Computed values

the aqueous cleavage of the Si-N bond of Si(NH2)2F-NHSiH3 (a cluster model of silicon nitride) by H3PO4, no further explicit waters, etchant at 1 mol/L, associative path
functional: ωB97M-V/SMD//B3LYP-D4
remark: this method missed its lab check; probably overstates the barrier, as another protonated group would leave first; ωB97M-V's Si-N barriers are far below those from measured etch rates
gas-phase electronic part of the Gibbs energy barrier at 25 °C: 16.0 kJ/mol
continuum solvation part of the Gibbs energy barrier at 25 °C: 52.5 kJ/mol
zero-point part of the Gibbs energy barrier at 25 °C: -14.8 kJ/mol
thermal enthalpy part of the Gibbs energy barrier at 25 °C: 2.1 kJ/mol
entropic (-TΔS) part of the Gibbs energy barrier at 25 °C: -3.7 kJ/mol

IrH(PF3)4 adsorbed on Ir(111) precovered with 5.0 P per nm², 1.61 nm² cell
functional: optB88-vdW//rev-vdW-DF2
remark: the same calculation in rev-vdW-DF2 missed its lab check on clean surfaces
adsorption energy (negative if bound): -0.80 eV

tungsten disilicide in I4/mmm, tetragonal, W diffusion via vacancies, self-diffusion
functional: RPBE on r2SCAN geometries
remark: not checked against measurements; a structure wasn't relaxed in its final electronic state; activation energies built on it missed their lab check
migration barrier (within the (001) plane): 6.60 eV
upper bound on the migration barrier (in all three dimensions): 9.37 eV

gas-phase EI fragmentation pathway WF3Cl2 + e⁻ → WF2Cl2 + F⁺ + 2e⁻
functional: ωB97M-V//ωB97X-D3(BJ)
remark: not checked against measurements
thermochemical threshold energy at 0 K: 22.19 eV

C2H2N3⁻ binding to [Ag(H2O)5]⁺ in water to give [Ag(C2H2N3)(H2O)] with release of 4 H2O, ligand, in any protonation state: 1,2,4-triazole
functional: LC-ωPBE-D3(BJ)/SMD//B3LYP-D4 with no outer waters
remark: the same calculation in ωB97M-V/SMD missed its lab check; the method's mean absolute error on like measurements is 8.8 log units; a structure keeps a stray imaginary mode
log10 of the binding constant at 25 °C: 13.8

[MoO2(HPO4)(H2PO4)(OH)(H2O)]2- in aqueous media, distorted octahedral, singlet, ligand bound by 2 phosphoryl O, protonated at phosphoryl O ×3; ligand, in any protonation state: phosphate
functional: ωB97M-V/SMD//B3LYP-D4 with no outer waters
intrinsic atomic orbital charge on the most positive H: 0.436 e

bare, distorted (100) surface of cubic TaN, surface Ta atom (bonded to 5 N, and to F of the adsorbate; 0.7 Å below the adsorbate-free surface's top heavy atom; one of 4 alike) beside reacted octafluorocyclobutane (split into C4F6 (on Ta) and 2 × F (on Ta)), coverage 0.65 × 10¹⁴ cm⁻²
functional: r2SCAN ΔSCF on r2SCAN+rVV10 geometries
remark: its lab check passed, but had no case like this; the thin slab distorts; the surface is metastable, as it has a lower form; the slab is probably too thin, so it may be 0.4 eV off; other products may be lower
core-level Ta 4f7/2 binding-energy shift (relative to the substrate's own line): 0.07 eV
initial-state part of the Ta 4f7/2 shift (relative to the substrate's own line): -0.05 eV
final-state (screening) part of the Ta 4f7/2 shift (relative to the substrate's own line): 0.12 eV

Ta(110) (clean surface), C atom (in C8H10O2Ru; bonded to 3 H and C; one of 2 alike) of the adsorbed product of the step Ru(dmbd)(CO)3 → Ru(dmbd)(CO)2* + CO* (dmbd = 2,3-dimethylbutadiene), coverage 0.81 × 10¹⁴ cm⁻²
functional: r2SCAN ΔSCF on r2SCAN+rVV10 geometries
remark: not checked against measurements; the product may have lower forms
initial-state part of the C 1s shift (relative to C bonded to 3 H and C in gaseous Ru(dmbd)(CO)3, after adding the adsorbate-free surface's work function): 0.65 eV

α-cristobalite SiO2(101) with 4.9 single silanols per nm², reaction O-SiMe3* + H2O → O-H* + SiMe3(OH) (inhibitor's displacement; following O-H* + SiMe3(NMe2) → O-SiMe3* + HNMe2; the grafted Si is bonded to one O of the surface), 1.63 nm² cell
functional: r2SCAN+rVV10
H-O distance at the transition state (a bond that the reaction forms): 1.46 Å
Si-O distance at the transition state (a bond that the reaction forms): 1.94 Å
Si-O distance at the transition state (a bond that the reaction breaks): 2.04 Å
H-O distance at the transition state (a bond that the reaction breaks): 1.03 Å
lower bound on the transition state's imaginary frequency: 224 cm-1

the reaction Nb(CH3O)5(g) + 2 SiH3N(CH3)2(g) → NbSi2(s) + 2 CH3NCH2(g) + 5 CO(g) + 23/2 H2(g)
functional: optB88-vdW//rev-vdW-DF2
remark: this method missed its lab check, putting depositions too far uphill
electronic reaction energy: 12.46 eV
reaction free energy with each gas at 1 bar (200 °C): 0.72 eV
reaction free energy with each gas at 1 bar (300 °C): -1.24 eV
reaction free energy with each gas at 1 bar (400 °C): -3.22 eV

elementary step cyclo[C(CH2)CHCHCHCH]* + O* -> cyclo[C(CH)CHCHCHCH]* + OH* on the Ru(0001) surface
functional: optB88-vdW//rev-vdW-DF2
remark: the same calculation in rev-vdW-DF2 missed its lab check
activation barrier from the separately adsorbed reactants: 1.90 eV

gaseous SeH(NH2)⁺, doublet, cation of: amidohydridoselenium
functional: ωB97X-D3(BJ)
Se-H distance (center to ligand): 1.472 Å
Se-N distance: 1.751 Å
H-Se-N angle: 95 degrees

gas-phase dissociation MoCpBr2⁺ → MoBr2⁺ + Cp
functional: ωB97M-V//ωB97X-D3(BJ)
remark: not checked against measurements
dissociation energy at 0 K: 5.05 eV

alpha-germanium, H–H defect pair (H(i)–H(i)), at the measured lattice, charge 0, Cs symmetry, local vibrational mode: the 3rd highest of 4, mainly a rattling of the whole H2 molecule
functional: r²SCAN
remark: the cell may be too small
isotope shift of the harmonic wavenumber (D in place of H at both of the defect's H): -200.7 cm-1
harmonic H/D wavenumber ratio (D in place of H at both of the defect's H): 1.406

Hf2CuGe4 in Cmcm, orthorhombic, r2SCAN-optimized geometry with lattice parameters c < a < b
functional: r²SCAN
mean Fermi velocity: 6.33 ×10⁵ m/s

bcc W(111) surface vacancy, larger supercell (135 sites), unreconstructed surface
functional: GGA-PBEsol
remark: not checked against measurements; this ideal face wouldn't be stable in equilibrium
formation energy (against the bulk): 0.72 eV

wurtzite GaN in P63mc, Mn on Ga's site next to interstitial H, charge 0, C3v symmetry, local vibrational mode: the highest of 3, mainly a stretch of N-H
functional: r²SCAN
share of the mode's kinetic energy (on the defect's H): 0.94
share of the mode's kinetic energy (on an N 1.02 Å from the defect's H): 0.06
angle of the motion from the c axis (for the defect's H): 0 degrees

a-InGaZnO (In:Ga:Zn = 1:2:1), In atom (bonded to 6 O at 2.14 to 2.41 Å), pristine structure from quench run 2
functional: LAK on r2SCAN geometries
remark: such values missed their lab check, which had only other elements; a learned potential made the glass
quadrupole coupling C_Q of ¹¹⁵In: 210 MHz

one Mo adatom on free-standing graphene with a V2(H)4 divacancy, i.e. one H bonded to each of the 4 rim atoms
functional: r2SCAN+rVV10
remark: this method missed its lab check
energy relative to the free atom (at the transition state for passing through): 1.66 eV
energy relative to bulk Mo (at the transition state for passing through): 7.65 eV
energy relative to an adatom on the pristine sheet (at the transition state for passing through): 1.96 eV

copper in Fm-3m, cubic, substitutional-interstitial Cl-N pair (Cl on the Cu site), supercell of 108 sites, d_pair = 2.69 Å, no host neighbors in common, CN(N–Cu) = 5
functional: r²SCAN
shortest N-Cu distance: 1.85 Å

gas-phase reaction InCl2(NHMe) → InHCl2 + HN=CH2
functional: ωB97M(2)//PBE0-D3(BJ)
remark: not checked against measurements
activation enthalpy at 298 K (one step): 166.6 kJ/mol

sphalerite-type GaN with Yb occupying 33.3% of the cation sublattice, stress-free, Ga32Yb16N48 SQS supercell, one configuration
functional: r2SCAN+rVV10
volume per cation site: 26.00 Å³

a-InGaZnO4 cooled at a rate of 270 × 10¹² K/s, O atom (bonded to 1 In and 3 Zn; 3.60 Å from the defect) at an O vacancy holding one H (charge -1; as H on metal; the missing O was bonded to 1 In and 2 Ga; nearest metals Ga at 1.7 Å, Ga at 1.8 Å, In at 2.5 Å, Ga at 3.4 Å and Zn at 3.4 Å)
functional: r²SCAN
remark: not checked against measurements; a learned potential made the glass; metals trap two of the electrons, and in HSE06 such forms are almost never as stable as charge +1; includes a lasting rearrangement of the glass; without the cell's charged background, about 0.2 eV higher per unit of positive charge; with the core hole its sign may differ
initial-state O 1s binding-energy shift (relative to its element's mean in the defect-free film): -0.22 eV
initial-state O 1s binding-energy shift (relative to the same atom without the defect): -0.03 eV

adsorbed C2H6 on hydroxylated alpha-Al2O3(0001), 15.3 bridging OH/nm², not dissociated, surface concentration 0.73E14 cm-2
functional: rev-vdW-DF2//r2SCAN+rVV10
remark: not checked against measurements
adsorption energy (negative if bound): -0.24 eV

the reaction HMe-amd* → Me-amd* + H* on Ni-terminated δ-Ni2Si(100) (axes b < a < c), HMe-amd: N,N'-dimethylacetamidine, Me-amd: N,N'-dimethylacetamidinate
functional: RPBE//rev-vdW-DF2
remark: not checked against measurements
reaction energy (each species adsorbed separately): 0.09 eV

amorphous In-Zn oxide (In:Zn = 5:1), O atom (bonded to 3 In and 1 Zn; 3.47 Å from the defect) at interstitial H (charge +1; as a hydroxyl; nearest metals Zn at 2.6 Å, In at 2.7 Å, Zn at 2.8 Å, In at 2.9 Å and In at 3.2 Å)
functional: r²SCAN
remark: not checked against measurements; a learned potential made the glass; without the cell's charged background, about 0.2 eV higher per unit of positive charge; with the core hole its sign may differ
initial-state O 1s binding-energy shift (relative to its element's mean in the defect-free film): 0.27 eV
initial-state O 1s binding-energy shift (relative to the same atom without the defect): 0.00 eV

a-Ta2O5 (4.7 OH/nm²), reaction [C4H9S]* + Ru(EtCp)2 → EtCp* + [C4H9S]Ru(EtCp) (Ru(EtCp)2 = bis(ethylcyclopentadienyl)ruthenium) at a full inhibitor layer of butanethiol (bound by BuSH + OH* → C4H9S* + H2O; 3.1 per nm²), 1.27 nm² of surface per supercell
functional: ωB97M-V//r2SCAN+rVV10
remark: not checked against measurements; one patch of a glass that a learned potential made; the separated products may be too high; the slab has a lower form
reaction energy (from the separated reactants to the separated products): 1.65 eV

the gas-phase dissociation WF2(OH) → WF(OH) + F
functional: B2GP-PLYP-D3(BJ)//ωB97X-D3(BJ)
remark: not checked against measurements; a ground state's spin is unsure
bond dissociation energy at 0 K: 5.27 eV

wurtzite aluminum nitride in P63mc, hexagonal, antisite N on the Al sublattice, charge +3, spin 1/2, about Cs symmetry, nucleus: Al with 4 N at 1.86 to 1.89 Å, 1.88 Å from the atom with the most spin, mean of 2 alike
functional: HSE
quadrupole coupling eQVzz/h of ²⁷Al: -4.19 MHz
field-gradient asymmetry η: 0.30
net spin on the atom (in its Voronoi cell): 0.001 electrons
net s spin on the atom (in its PAW sphere): -0.003 electrons
net p spin on the atom (in its PAW sphere): -0.005 electrons
net d spin on the atom (in its PAW sphere): 0.005 electrons

pristine NiSi(010) in the Pnma setting with b as the smallest lattice parameter, surface Ni atom (bonded to 4 Si, and to C and Ni of the adsorbate; 0.3 Å above the adsorbate-free surface's top heavy atom) beside reacted Ni(CO)4 (split into C3NiO3 (on Ni and Si) and CO (on Ni)), coverage 0.89 × 10¹⁴ cm⁻²
functional: PBEsol ΔSCF on r2SCAN+rVV10 geometries
remark: its lab check passed, but had no case like this; the thin slab distorts; the surface is metastable, as it has a lower form; its calibration, in a metal, may not carry over; other products may be lower
core-level Ni 2p3/2 binding energy (from the Fermi level, calibrated to one measured line): 853.48 eV

normal Al-O bond near the interface of a-Al2O3 on a-In3GaZn2O8, 2.8 Å into the amorphous Al2O3 from interface 2, total charge 0, reaction: Al-O + H2 → Al-H + H-O
functional: HISS + transition-state theory with a kT/h prefactor
remark: one path at one site in one model; not checked against measurements
log10 of the zero-point-corrected forward rate per second (at 125 °C): 5.2
log10 of the zero-point-corrected forward rate per second (at 400 °C): 8.6

ionizing electron–PtO(OH) collision producing PtO + OH⁺ + 2e in the gas phase
functional: B2GP-PLYP-D3(BJ)//ωB97X-D3(BJ)
remark: not checked against measurements; spin-contaminated
thermochemical threshold energy at 0 K: 16.10 eV